Relaxed structures from a DFT study of interstitial H in amorphous In-Si oxide (In:Si = 14:1)

They can include metastable forms and reference structures, such as a clean host or a free molecule. Learned potentials proposed many of the starting structures, and made any amorphous part.

A periodic cell (HIn56O92Si4, charge +1), relaxed in r2SCAN:
153
Lattice="12.5708 0 0 0 12.5708 0 0 0 12.5708" pbc="T T T"
O 11.15 7.782 0.019
O 10.466 0.461 0.232
In 8.679 5.056 0.205
H 5.477 11.235 0.241
O 1.376 0.339 0.3
O 12.226 10.382 0.295
O 11.03 5.193 0.533
In 5.199 3.352 0.882
O 7.719 1.293 1.088
In 2.639 6.431 1.052
In 12.105 1.13 1.174
Si 10.985 6.688 1.197
O 4.297 10.499 1.165
In 3.201 12.386 1.237
O 6.498 7.29 1.327
O 3.379 2.194 1.422
O 1.596 4.724 1.434
O 4.595 5.421 1.466
O 9.405 6.778 1.646
O 2.266 8.453 1.599
In 8.31 8.62 1.806
In 7.005 12.183 1.983
O 8.525 4.325 2.105
O 12.089 7.007 2.288
In 11.818 10.315 2.285
Si 5.577 6.402 2.359
O 0.449 2.286 2.621
O 5.999 2.65 2.649
O 9.991 9.554 2.65
O 7.071 10.135 2.565
In 8.168 2.437 2.792
In 2.252 3.394 2.893
In 4.995 9.661 2.943
O 11.941 12.305 2.862
O 10.161 1.938 3.067
O 4.599 7.469 3.106
Si 1.984 8.683 3.195
O 2.613 12.333 3.163
O 5.458 11.927 3.434
O 6.388 5.606 3.525
O 0.593 9.436 3.591
In 8.598 5.671 3.67
O 8.174 0.056 3.9
In 11.532 3.283 3.856
O 1.887 7.188 3.898
O 8.22 7.738 3.897
O 3.137 9.562 3.923
O 3.728 4.437 3.977
In 0.911 0.601 4.102
In 12.502 6.351 4.151
In 10.389 0.198 4.43
In 5.648 3.715 4.427
O 0.749 4.433 4.364
O 10.592 5.133 4.405
In 4.039 0.476 4.524
In 9.94 8.961 4.628
O 2.456 2.03 4.653
O 7.772 3.183 4.848
In 3.583 6.352 4.799
In 7.114 10.952 4.761
O 5.647 9.485 5.007
O 10.986 10.767 5.017
O 11.945 1.712 5.196
O 11.413 7.657 5.368
O 5.39 1.765 5.463
In 6.905 7.754 5.66
In 0.248 9.989 5.742
In 7.541 1.209 5.757
O 8.333 9.592 5.781
O 1.019 11.946 5.793
O 8.211 5.949 5.912
In 1.91 3.603 5.988
In 3.803 9.697 5.984
O 9.552 0.979 6.232
O 4.896 7.205 6.185
O 3.762 11.91 6.31
In 10.315 6.062 6.441
O 2.872 5.345 6.488
O 1.962 9.005 6.531
O 5.709 4.327 6.558
O 6.88 11.936 6.607
In 7.831 4.07 6.909
In 11.045 2.143 7.11
O 0.178 3.572 7.252
O 9.943 4.083 7.337
In 1.934 0.298 7.419
O 2.785 2.295 7.459
In 5.045 2.434 7.46
O 9.661 7.788 7.638
O 7.246 2.071 7.711
O 6.935 8.249 7.743
O 12.154 9.675 7.744
In 4.494 5.781 7.76
O 12.041 6.059 7.757
In 8.634 9.695 7.847
In 5.242 11.778 7.883
O 12.433 0.842 8.11
O 4.251 9.925 8.126
O 9.577 11.478 8.299
Si 0.166 4.735 8.386
In 2.022 9.25 8.615
In 11.662 11.468 8.612
O 1.705 4.993 8.848
In 11.457 7.895 8.763
O 4.563 0.923 8.863
O 3.461 7.406 8.925
O 1.709 11.351 8.851
In 8.347 0.53 8.97
O 4.662 3.977 9.02
O 7.816 4.656 9.029
In 8.041 6.839 9.11
In 5.338 8.478 9.127
O 10.137 1.95 9.269
In 2.761 3.198 9.438
O 6.549 11.69 9.546
In 9.841 4.171 9.614
O 11.999 4.095 9.733
O 5.94 6.503 9.653
O 0.8 7.875 9.678
O 8.228 8.994 9.84
O 10.069 6.428 9.877
O 1.753 1.552 10.235
In 12.126 1.76 10.162
In 6.359 3.678 10.326
In 2.306 6.406 10.361
O 11.113 9.417 10.417
O 7.193 1.732 10.52
O 12.096 12.193 10.558
In 5.364 0.591 10.833
In 1.693 11.93 10.906
O 8.85 12.108 10.924
O 2.062 9.786 11.133
In 7.374 10.491 11.12
O 5.622 9.085 11.163
O 2.291 4.251 11.292
In 9.579 8.127 11.284
O 4.666 2.511 11.544
O 9.235 3.499 11.525
O 8.055 6.706 11.597
In 0.266 8.7 11.681
O 3.671 12.244 11.705
In 5.952 6.759 11.828
In 10.586 11.184 11.763
In 8.847 1.466 11.932
O 3.815 7.154 11.96
O 0.008 2.588 12.143
O 1.091 6.675 12.066
In 2.284 2.283 12.207
O 6.469 4.614 12.195
In 3.747 9.287 12.185
In 0.29 4.663 12.28
O 8.784 9.697 12.541
O 6.264 11.774 12.529

A periodic cell (HIn56O92Si4, charge +1), relaxed in HSE06:
153
Lattice="12.5708 0 0 0 12.5708 0 0 0 12.5708" pbc="T T T"
O 11.162 7.77 0.008
O 10.53 0.512 0.161
In 8.691 5.049 0.206
O 1.39 0.339 0.277
O 12.182 10.37 0.311
H 5.485 11.242 0.255
O 11.043 5.197 0.523
In 5.176 3.378 0.879
In 2.655 6.454 1.021
O 7.789 1.238 1.137
In 12.145 1.129 1.158
Si 10.991 6.687 1.192
O 4.277 10.487 1.163
In 3.194 12.375 1.224
O 6.494 7.304 1.331
O 3.359 2.232 1.401
O 1.62 4.759 1.434
O 4.603 5.445 1.441
O 9.416 6.787 1.647
O 2.245 8.421 1.639
In 8.319 8.625 1.819
In 7.012 12.162 2.016
O 8.557 4.333 2.106
O 12.089 6.992 2.289
In 11.809 10.323 2.303
Si 5.58 6.406 2.358
O 0.435 2.302 2.613
O 6.013 2.676 2.618
O 7.055 10.117 2.577
O 9.992 9.553 2.675
In 8.166 2.457 2.791
In 2.243 3.411 2.886
In 4.986 9.648 2.94
O 11.944 12.316 2.855
O 10.136 1.938 3.115
O 4.6 7.461 3.113
O 2.62 12.383 3.146
Si 1.971 8.674 3.224
O 5.451 11.915 3.441
O 6.402 5.592 3.5
O 0.586 9.449 3.603
In 8.611 5.683 3.664
O 8.167 0.008 3.936
In 11.523 3.276 3.865
O 3.749 4.445 3.938
O 8.225 7.733 3.912
O 3.131 9.574 3.915
O 1.869 7.211 3.978
In 0.909 0.624 4.091
In 12.488 6.345 4.149
In 10.38 0.204 4.434
In 5.65 3.705 4.417
O 0.74 4.434 4.357
O 10.587 5.114 4.409
In 4.037 0.48 4.522
O 2.447 2.049 4.641
In 9.933 8.968 4.648
In 3.582 6.334 4.791
In 7.088 10.928 4.781
O 7.75 3.149 4.851
O 5.625 9.462 5.015
O 10.985 10.775 5.021
O 11.946 1.715 5.198
O 11.375 7.627 5.353
O 5.378 1.765 5.452
In 6.907 7.733 5.668
In 0.251 10.038 5.745
In 7.542 1.186 5.762
O 8.319 9.58 5.798
O 1.042 11.973 5.775
O 8.217 5.928 5.91
In 1.885 3.589 5.984
In 3.784 9.77 5.963
O 9.557 0.978 6.231
O 4.936 7.116 6.164
O 3.767 11.93 6.312
In 10.301 6.059 6.448
O 2.882 5.302 6.468
O 1.962 9.064 6.528
O 5.716 4.288 6.559
O 6.838 11.935 6.597
In 7.829 4.051 6.906
In 11.036 2.139 7.112
O 0.161 3.576 7.237
O 9.931 4.073 7.343
In 1.921 0.303 7.419
O 2.772 2.285 7.459
In 5.047 2.417 7.451
O 9.691 7.807 7.638
O 7.25 2.05 7.707
In 4.49 5.744 7.731
O 12.015 6.059 7.771
O 6.95 8.196 7.757
O 12.163 9.723 7.751
In 8.629 9.661 7.86
In 5.239 11.77 7.904
O 12.419 0.828 8.106
O 4.282 9.902 8.099
O 9.528 11.467 8.312
Si 0.135 4.728 8.38
In 2.027 9.277 8.594
In 11.595 11.494 8.597
O 1.671 4.995 8.845
In 11.464 7.915 8.761
O 4.59 0.926 8.858
O 3.477 7.369 8.903
O 1.816 11.369 8.854
In 8.331 0.534 8.999
O 4.653 3.967 9.011
O 7.805 4.638 9.03
In 8.033 6.821 9.146
In 5.338 8.444 9.114
O 10.14 1.93 9.276
In 2.739 3.216 9.414
In 9.826 4.155 9.615
O 6.552 11.71 9.566
O 11.971 4.068 9.709
O 5.956 6.503 9.702
O 0.818 7.917 9.656
O 10.041 6.425 9.867
O 8.227 8.991 9.851
O 1.75 1.567 10.224
In 12.121 1.752 10.175
In 6.345 3.678 10.33
In 2.296 6.417 10.333
O 11.108 9.401 10.424
O 7.197 1.739 10.539
O 12.115 12.173 10.527
In 5.37 0.601 10.833
In 1.717 11.943 10.884
O 8.856 12.104 10.949
O 5.613 9.116 11.122
In 7.376 10.491 11.127
O 2.05 9.809 11.174
O 2.298 4.257 11.273
In 9.577 8.126 11.294
O 9.235 3.494 11.53
O 4.684 2.514 11.551
O 8.065 6.703 11.628
In 0.261 8.714 11.679
O 3.684 12.264 11.708
In 5.96 6.748 11.848
In 10.602 11.2 11.755
In 8.845 1.466 11.953
O 1.103 6.682 12.034
O 3.828 7.186 11.952
O 0.045 2.603 12.136
In 3.771 9.311 12.148
In 2.301 2.291 12.181
O 6.469 4.61 12.191
In 0.317 4.672 12.309
O 8.772 9.681 12.547
O 6.273 11.77 12.553

A periodic cell (In56O92Si4), relaxed in r2SCAN:
152
Lattice="12.5708 0 0 0 12.5708 0 0 0 12.5708" pbc="T T T"
O 11.181 7.762 0.02
O 10.48 0.483 0.247
In 8.632 5.073 0.215
O 1.43 0.355 0.287
O 12.259 10.399 0.316
O 11.073 5.18 0.603
In 5.196 3.344 0.882
In 2.702 6.556 1.037
O 7.673 1.316 1.07
In 12.132 1.147 1.17
Si 10.973 6.691 1.215
O 6.492 7.3 1.327
O 4.105 10.426 1.265
In 3.208 12.326 1.251
O 4.604 5.424 1.441
O 3.372 2.218 1.462
O 1.64 4.848 1.494
O 9.368 6.778 1.583
O 2.076 8.434 1.702
In 8.303 8.637 1.804
In 6.827 12.138 1.758
O 8.48 4.315 2.109
Si 5.563 6.408 2.347
In 11.825 10.327 2.303
O 11.986 7.077 2.368
O 7.025 10.139 2.526
O 0.453 2.33 2.61
O 9.976 9.592 2.65
O 5.978 2.678 2.667
In 8.143 2.393 2.79
In 2.254 3.446 2.899
In 4.946 9.627 2.94
O 11.953 12.328 2.859
O 10.16 1.962 3.055
O 4.536 7.453 3.071
O 2.594 12.37 3.179
Si 1.913 8.688 3.284
O 5.428 11.966 3.361
O 6.366 5.642 3.538
In 8.574 5.65 3.686
O 0.538 9.471 3.684
In 11.524 3.303 3.845
O 8.167 0.12 3.877
O 8.234 7.737 3.88
O 3.721 4.474 4.013
O 3.1 9.563 3.965
In 0.906 0.637 4.111
O 1.836 7.232 4.064
In 12.48 6.355 4.182
In 10.366 0.225 4.421
In 5.643 3.746 4.442
O 0.741 4.446 4.384
O 10.575 5.135 4.414
In 4.05 0.523 4.496
In 9.944 8.981 4.622
O 2.453 2.065 4.663
In 7.113 10.987 4.653
O 7.772 3.225 4.842
In 3.579 6.387 4.838
O 5.628 9.519 4.987
O 10.96 10.806 5.028
O 11.939 1.739 5.19
O 11.38 7.663 5.394
O 5.383 1.802 5.468
In 6.917 7.797 5.647
In 7.542 1.231 5.733
O 8.319 9.625 5.747
In 0.224 10.04 5.785
O 1.005 11.989 5.81
O 8.203 5.97 5.916
In 1.936 3.633 5.998
In 3.777 9.78 5.986
O 9.553 1.031 6.235
O 4.932 7.211 6.198
O 3.763 11.973 6.304
O 2.901 5.359 6.534
In 10.306 6.083 6.457
O 6.853 11.957 6.501
O 5.72 4.332 6.584
O 1.953 9.073 6.574
In 7.843 4.082 6.911
In 11.059 2.178 7.11
O 0.208 3.6 7.262
O 9.954 4.108 7.339
In 1.948 0.336 7.418
O 2.811 2.321 7.484
In 5.06 2.43 7.486
O 7.255 2.084 7.7
O 9.654 7.794 7.658
O 6.966 8.303 7.726
In 4.543 5.785 7.784
O 12.047 6.075 7.77
In 8.652 9.736 7.827
O 12.104 9.689 7.755
In 5.288 11.809 7.852
O 12.446 0.89 8.121
O 4.249 9.984 8.125
O 9.617 11.512 8.247
Si 0.186 4.761 8.401
In 11.688 11.505 8.619
In 2.02 9.27 8.655
In 11.455 7.91 8.789
O 1.65 11.378 8.82
In 8.387 0.552 8.948
O 4.599 0.908 8.9
O 1.718 5.019 8.889
O 3.468 7.438 8.905
O 7.84 4.684 9.027
In 5.347 8.496 9.046
O 4.692 3.967 9.055
In 8.058 6.878 9.12
O 10.154 1.989 9.269
O 6.678 11.682 9.421
In 2.776 3.227 9.464
In 9.857 4.197 9.632
O 5.938 6.517 9.595
O 12.01 4.104 9.734
O 0.797 7.868 9.681
O 8.303 9.022 9.832
O 10.086 6.441 9.904
O 1.777 1.564 10.244
In 12.145 1.806 10.168
In 6.41 3.67 10.314
In 2.347 6.464 10.379
O 7.212 1.74 10.5
O 11.153 9.432 10.455
O 12.103 12.236 10.57
In 5.414 0.521 10.878
In 1.672 11.939 10.883
O 8.937 12.141 10.88
O 5.718 9.104 11.048
O 2.072 9.778 11.048
In 7.427 10.544 11.101
O 2.338 4.271 11.33
In 9.597 8.138 11.306
O 9.212 3.522 11.535
O 4.626 2.407 11.594
O 8.023 6.726 11.568
O 3.677 11.994 11.637
In 0.309 8.707 11.715
In 5.918 6.806 11.802
In 10.616 11.195 11.78
In 8.837 1.461 11.938
O 3.841 7.32 11.947
In 3.941 9.682 11.96
O 1.125 6.695 12.073
In 2.328 2.293 12.219
O 0.048 2.618 12.157
O 6.431 4.622 12.166
In 0.353 4.695 12.357
O 6.303 11.807 12.352
O 8.822 9.716 12.546

A periodic cell (HIn56O92Si4, charge -1), relaxed in r2SCAN:
153
Lattice="12.5708 0 0 0 12.5708 0 0 0 12.5708" pbc="T T T"
O 11.191 7.816 0.088
O 10.386 0.449 0.164
In 8.568 5.057 0.237
O 12.226 10.427 0.331
O 1.228 0.39 0.389
O 10.966 5.205 0.487
In 5.149 3.324 0.862
H 4.664 8.786 0.853
O 7.518 1.174 0.983
In 2.717 6.461 0.967
Si 10.942 6.677 1.205
In 11.816 1.275 1.328
O 6.529 7.127 1.351
O 4.401 11.116 1.449
In 2.959 12.564 1.434
O 3.293 2.198 1.546
O 1.574 4.811 1.515
O 4.57 5.286 1.544
In 6.394 12.077 1.514
O 9.35 6.779 1.609
O 2.067 8.359 1.633
In 8.298 8.651 1.779
O 8.386 4.278 2.108
In 11.761 10.381 2.303
Si 5.567 6.288 2.372
O 11.992 6.937 2.353
O 6.953 10.171 2.377
O 5.985 2.693 2.64
O 10.255 2.167 2.655
O 0.478 2.264 2.706
In 8.145 2.266 2.695
In 4.903 9.413 2.679
O 9.941 9.594 2.702
In 2.209 3.466 2.974
O 11.829 12.338 3.001
O 4.513 7.314 3.084
Si 1.893 8.643 3.206
O 2.535 12.307 3.392
O 5.707 12.339 3.49
O 6.365 5.602 3.615
O 0.532 9.457 3.606
In 8.567 5.61 3.687
In 11.492 3.309 3.839
O 3.118 9.525 3.804
O 8.22 7.72 3.862
O 8.419 0.232 3.977
O 1.827 7.214 4.038
O 3.68 4.413 4.139
In 0.849 0.637 4.222
In 12.495 6.309 4.186
In 5.658 3.722 4.443
O 10.568 5.126 4.43
In 4.085 0.548 4.544
O 0.73 4.405 4.457
In 7.128 11.034 4.452
In 10.383 0.056 4.713
In 9.915 8.912 4.663
O 2.405 2.031 4.786
O 7.832 3.194 4.807
O 5.637 9.516 4.76
In 3.567 6.385 4.864
O 11.726 1.708 5.194
O 10.98 10.672 5.159
O 11.43 7.648 5.381
O 5.356 1.874 5.53
In 6.902 7.83 5.589
In 7.535 1.256 5.703
O 8.278 9.686 5.687
In 0.287 9.947 5.741
In 3.857 9.777 5.835
O 8.247 5.977 5.914
O 0.876 11.985 5.946
In 2.031 3.641 6.078
O 4.941 7.248 6.171
O 3.75 11.961 6.298
O 6.788 11.992 6.28
O 2.057 9.029 6.425
In 10.351 6.091 6.482
O 9.498 0.958 6.557
O 5.764 4.354 6.599
O 2.92 5.402 6.596
In 7.886 4.081 6.877
In 11.1 2.206 7.188
O 0.256 3.604 7.283
O 10.005 4.109 7.338
In 2.028 0.321 7.47
O 2.876 2.318 7.607
In 5.109 2.429 7.555
O 9.713 7.827 7.623
O 7.276 2.097 7.698
O 6.98 8.301 7.671
In 4.615 5.783 7.794
O 12.113 6.082 7.811
O 12.354 9.593 7.772
In 8.559 9.82 7.807
In 5.394 11.732 7.759
O 4.281 9.962 8.005
O 12.515 0.921 8.156
O 9.869 11.372 8.21
Si 0.24 4.755 8.436
In 2.055 9.233 8.514
In 11.898 11.459 8.554
In 8.605 0.467 8.716
O 3.475 7.449 8.829
In 11.499 7.931 8.82
O 4.692 0.755 8.87
O 1.772 4.984 8.941
O 1.7 11.339 8.877
O 7.113 11.29 8.894
O 7.918 4.72 8.968
In 8.104 6.904 9.028
In 5.336 8.487 8.992
O 4.768 3.927 9.111
O 10.185 2.002 9.309
O 5.983 6.508 9.505
In 2.853 3.206 9.626
In 9.9 4.225 9.652
O 0.886 7.948 9.725
O 12.036 4.109 9.759
O 8.393 8.923 9.799
O 10.125 6.436 9.891
In 12.144 1.766 10.227
O 1.744 1.547 10.324
In 6.591 3.715 10.29
In 2.366 6.488 10.354
O 7.084 1.683 10.466
O 11.211 9.386 10.485
O 12.104 12.191 10.549
O 8.921 12.122 10.742
In 5.243 0.668 10.899
In 7.479 10.487 10.906
O 5.693 9.08 10.976
In 1.611 11.883 10.994
In 9.635 8.086 11.315
O 2.203 9.83 11.343
O 2.209 4.206 11.409
O 9.005 3.506 11.454
O 4.407 2.45 11.629
O 8.026 6.697 11.559
In 10.6 11.167 11.716
O 3.567 12.18 11.701
In 8.724 1.389 11.849
O 3.86 6.837 11.813
In 5.923 6.808 11.755
In 0.4 8.726 11.799
O 6.163 11.667 12.004
O 1.094 6.678 12.057
In 4.189 10.103 12.112
O 12.452 2.629 12.225
O 6.394 4.592 12.155
In 2.131 2.295 12.328
In 0.282 4.713 12.329
O 8.807 9.706 12.487

A periodic cell (HIn56O92Si4, charge -1), relaxed in HSE06:
153
Lattice="12.5708 0 0 0 12.5708 0 0 0 12.5708" pbc="T T T"
O 10.431 0.495 0.106
O 11.188 7.796 0.068
In 8.569 5.05 0.233
O 1.276 0.382 0.375
O 12.168 10.405 0.353
O 10.978 5.202 0.477
H 4.645 8.792 0.849
In 5.124 3.351 0.869
In 2.718 6.459 0.93
O 7.59 1.125 1.032
Si 10.941 6.669 1.195
In 11.806 1.296 1.338
O 6.521 7.15 1.345
O 4.401 11.131 1.432
In 2.971 0.007 1.454
O 1.592 4.816 1.503
O 4.57 5.324 1.525
In 6.407 12.069 1.521
O 3.273 2.21 1.557
O 9.354 6.786 1.601
O 2.076 8.31 1.666
In 8.302 8.657 1.785
O 8.424 4.286 2.108
O 11.988 6.918 2.345
In 11.755 10.385 2.327
Si 5.572 6.304 2.371
O 6.946 10.165 2.391
O 6.001 2.717 2.613
O 10.256 2.163 2.676
O 0.466 2.277 2.714
In 8.152 2.285 2.699
In 4.9 9.42 2.677
O 9.944 9.581 2.713
In 2.199 3.482 2.978
O 11.838 12.346 2.998
O 4.545 7.327 3.115
Si 1.898 8.627 3.226
O 2.546 12.345 3.405
O 5.695 12.336 3.486
O 6.383 5.579 3.58
O 0.537 9.452 3.608
In 8.576 5.625 3.679
O 3.117 9.538 3.789
In 11.486 3.308 3.855
O 8.215 7.72 3.874
O 8.423 0.21 4.014
O 3.703 4.425 4.1
O 1.827 7.223 4.092
In 0.85 0.662 4.217
In 12.485 6.315 4.18
In 5.666 3.719 4.433
O 10.564 5.113 4.428
O 0.723 4.418 4.458
In 7.109 11.036 4.464
In 4.091 0.567 4.555
In 10.384 0.061 4.717
In 9.905 8.92 4.672
O 2.395 2.06 4.784
O 7.822 3.163 4.808
O 5.62 9.521 4.774
In 3.579 6.369 4.865
O 10.987 10.678 5.134
O 11.713 1.71 5.203
O 11.385 7.62 5.364
O 5.351 1.887 5.527
In 6.901 7.835 5.596
In 7.542 1.247 5.718
O 8.273 9.689 5.698
In 0.291 9.992 5.733
In 3.841 9.858 5.81
O 8.252 5.957 5.908
O 0.887 12.012 5.929
In 2.011 3.638 6.09
O 4.984 7.172 6.16
O 3.745 11.992 6.307
O 6.749 12.005 6.269
O 2.061 9.087 6.403
In 10.334 6.083 6.483
O 9.506 0.944 6.576
O 5.78 4.327 6.609
O 2.953 5.362 6.593
In 7.888 4.069 6.878
In 11.098 2.195 7.205
O 0.247 3.605 7.288
O 9.997 4.097 7.344
In 2.011 0.321 7.476
O 2.867 2.304 7.612
In 5.114 2.421 7.555
O 9.713 7.825 7.63
O 7.285 2.086 7.7
O 6.984 8.287 7.677
In 4.641 5.765 7.785
O 12.087 6.079 7.819
O 12.349 9.602 7.753
In 8.56 9.8 7.821
In 5.405 11.73 7.775
O 4.308 9.96 7.968
O 12.505 0.9 8.162
O 9.877 11.343 8.218
Si 0.213 4.753 8.441
In 2.051 9.233 8.475
In 11.896 11.446 8.569
In 8.636 0.444 8.712
O 3.473 7.459 8.805
In 11.491 7.938 8.815
O 4.735 0.76 8.869
O 1.741 4.996 8.946
O 1.715 11.327 8.87
O 7.137 11.294 8.885
O 7.911 4.715 8.972
In 8.099 6.901 9.039
In 5.33 8.483 8.982
O 4.755 3.909 9.115
O 10.195 1.988 9.316
O 5.978 6.511 9.502
In 2.82 3.219 9.604
In 9.888 4.219 9.656
O 0.888 7.978 9.703
O 12.012 4.098 9.751
O 8.376 8.916 9.81
O 10.099 6.437 9.887
O 1.736 1.551 10.314
In 12.138 1.745 10.252
In 6.582 3.72 10.287
In 2.356 6.517 10.326
O 7.073 1.71 10.506
O 11.199 9.374 10.483
O 12.126 12.168 10.548
O 8.926 12.122 10.749
In 5.251 0.673 10.904
In 7.474 10.492 10.907
O 5.666 9.11 10.952
In 1.633 11.882 10.985
In 9.621 8.084 11.318
O 2.203 4.186 11.398
O 2.165 9.841 11.408
O 9.015 3.505 11.461
O 8.017 6.69 11.572
O 3.598 12.141 11.633
O 4.402 2.422 11.677
In 10.603 11.178 11.719
O 3.86 6.824 11.782
In 5.919 6.795 11.755
In 0.375 8.732 11.789
In 8.713 1.387 11.859
O 1.095 6.677 12.026
O 6.202 11.698 12.014
O 6.385 4.589 12.147
In 4.171 10.104 12.107
O 12.475 2.625 12.232
In 2.149 2.287 12.316
In 0.298 4.708 12.341
O 8.794 9.695 12.487

A periodic cell (HIn56O92Si4, charge +1), relaxed in r2SCAN:
153
Lattice="12.5708 0 0 0 12.5708 0 0 0 12.5708" pbc="T T T"
O 11.136 7.84 0.102
O 10.46 0.475 0.243
In 8.688 5.045 0.229
O 12.213 10.423 0.324
O 1.492 0.325 0.401
O 10.987 5.229 0.505
In 5.189 3.386 0.901
O 7.647 1.38 0.978
In 2.607 6.354 1.05
O 4.137 10.453 1.136
In 12.12 1.093 1.21
Si 10.97 6.698 1.235
O 6.456 7.36 1.326
O 1.568 4.646 1.423
O 3.383 2.201 1.531
O 4.592 5.437 1.477
In 3.289 12.421 1.515
O 2.235 8.369 1.6
In 6.792 12.212 1.639
O 9.401 6.814 1.718
In 8.285 8.677 1.809
O 8.561 4.327 2.125
O 12.106 6.938 2.308
In 11.768 10.338 2.311
Si 5.565 6.434 2.359
O 6.98 10.256 2.49
O 0.42 2.279 2.668
In 8.145 2.41 2.748
O 6.022 2.738 2.651
O 9.922 9.617 2.711
In 4.932 9.645 2.862
O 5.1 12.255 2.877
O 11.897 12.318 2.906
In 2.212 3.398 2.97
O 10.134 1.951 3.086
O 4.578 7.48 3.117
Si 1.951 8.656 3.188
O 2.468 12.277 3.364
O 6.399 5.649 3.513
O 0.558 9.412 3.573
In 8.597 5.709 3.671
O 8.118 0.128 3.809
In 11.499 3.302 3.869
O 1.866 7.182 3.933
O 8.178 7.808 3.903
O 3.106 9.551 3.896
O 3.717 4.473 3.986
In 0.835 0.611 4.225
In 12.498 6.341 4.192
In 10.33 0.211 4.441
In 5.645 3.771 4.431
O 0.739 4.425 4.427
O 10.587 5.16 4.427
In 4.012 0.521 4.544
In 7.248 10.929 4.593
O 2.41 2.05 4.739
In 9.931 8.969 4.69
O 7.773 3.229 4.83
In 3.572 6.379 4.823
O 5.644 9.597 4.892
O 10.985 10.773 5.027
O 11.873 1.733 5.226
O 5.337 1.844 5.448
O 11.427 7.68 5.394
In 7.512 1.254 5.673
In 6.898 7.813 5.663
In 0.251 9.972 5.737
O 8.322 9.643 5.827
O 8.224 5.995 5.903
In 3.822 9.708 5.947
O 0.917 11.957 5.939
In 1.939 3.612 6.073
O 4.888 7.281 6.178
O 9.505 0.975 6.281
O 3.742 11.937 6.322
O 6.705 12.01 6.267
O 2.909 5.356 6.521
In 10.326 6.094 6.472
O 1.99 9 6.489
O 5.734 4.365 6.579
In 7.867 4.086 6.87
In 11.055 2.143 7.14
O 0.201 3.572 7.304
O 9.978 4.102 7.328
In 1.995 0.288 7.478
In 5.093 2.426 7.492
O 2.856 2.284 7.564
O 9.654 7.833 7.646
O 7.274 2.079 7.657
O 6.921 8.286 7.741
In 4.538 5.791 7.775
O 12.068 6.068 7.796
O 12.274 9.639 7.781
In 5.342 11.731 7.8
In 8.512 9.85 7.933
O 4.25 9.938 8.095
O 12.502 0.898 8.163
O 9.764 11.485 8.238
Si 0.204 4.748 8.424
In 1.991 9.246 8.573
In 11.808 11.474 8.603
In 8.497 0.535 8.848
In 11.448 7.921 8.791
O 4.749 0.821 8.898
O 1.752 4.975 8.872
O 3.466 7.401 8.922
O 1.709 11.351 8.926
O 7.888 4.721 8.972
In 8.088 6.9 9.049
O 7.019 11.335 9.012
O 4.725 3.953 9.051
In 5.319 8.48 9.11
O 10.191 1.991 9.261
In 2.828 3.192 9.548
In 9.889 4.22 9.607
O 5.977 6.491 9.629
O 0.814 7.886 9.707
O 12.042 4.129 9.793
O 10.095 6.454 9.899
O 8.256 8.949 9.88
In 12.186 1.763 10.179
O 1.831 1.516 10.344
In 6.485 3.798 10.28
O 7.238 1.805 10.412
In 2.293 6.414 10.364
O 11.129 9.414 10.459
O 12.118 12.205 10.592
O 8.893 12.15 10.838
In 5.446 0.789 10.884
In 7.368 10.524 11.048
In 1.66 11.898 11.02
O 5.59 9.054 11.142
O 2.06 9.792 11.21
O 2.266 4.257 11.335
In 9.582 8.13 11.328
O 9.208 3.527 11.483
O 4.557 2.547 11.602
O 8.076 6.702 11.655
In 0.26 8.709 11.723
O 3.749 12.248 11.727
In 5.978 6.783 11.806
In 10.577 11.2 11.755
In 8.863 1.476 11.871
O 3.807 7.063 11.947
H 4.4 11.569 12.002
O 1.062 6.663 12.077
O 0.005 2.562 12.177
O 6.458 4.626 12.187
In 3.718 9.149 12.229
O 6.259 11.882 12.18
In 2.268 2.317 12.328
In 0.242 4.658 12.254
O 8.76 9.744 12.541
